Computed values

* [WF(OH)5]²⁻ in aqueous solution, octahedral, triplet: B3LYP-D4/C-PCM with 12 explicit outer waters d_avg(W–F) 2.046 Å, average W–O distance to the hydroxo ligands 2.053 Å, number of hydrogen bonds donated to outer-sphere water molecules 4, number of hydrogen bonds accepted from outer-sphere water molecules 9